DFT results

formula  functional  remark  barrier to interstitial diffusion of N along [1-10] [eV]  barrier to interstitial diffusion of N along [22-1] [eV]
N diffusion along the Σ9 (114)[1-10] symmetric tilt grain boundary in bcc Ta  RPBE  the same calculation in r2SCAN missed its lab check  1.81  1.81